Simulation summary

We ran r2SCAN on HSE06 geometries on the (Be_Ga + Be_Ga) complex in monoclinic gallium oxide (charge state -1, total spin 1/2, on two Ga sites coordinated by 4 and 4 O atoms at average distances of 1.84 and 1.84 Å respectively, approximate point group Cs) and found that its net spin on all the Be atoms is -0.02 electrons, its net spin on all the Ga atoms is -0.01 electrons and its net spin on all the O atoms is 1.03 electrons.